Calculated properties

DFT (LDA) run on Be5Zn (F-43m, No. 216) finished: E_f = 0.1 eV atom⁻¹
SevenNet-0 (machine-learned potential) run on CaGa2SiP4 (I-42m, No. 121) finished: E_f = -0.5 eV atom⁻¹
PET-OMat-S (machine-learned potential) run on Ru2CuAl9 (P-3m1) finished: E_f = -0.3 eV atom⁻¹
DFT-HSE06 run on Sc4C2SbP (P-6m2, No. 187) finished: E_f = -1.0 eV atom⁻¹
PBEsol+SOC run on La2CaAl (P4/mmm, No. 123) (remark: doubtful: it includes the strain energy of another functional's geometry) finished: E_f = -0.1 eV atom⁻¹
DFT-r2SCAN run on CaZnSn (P63/mmc, No. 194) finished: E_f = -0.6 eV atom⁻¹
DFT (LDA) run on NbMoAl (Imma, No. 74) (remark: doubtful: it includes the strain energy of another functional's geometry) finished: E_f = -0.1 eV atom⁻¹
DFT-PBEsol run on TlAsSe2 (R3m, No. 160) finished: E_f = -0.2 eV atom⁻¹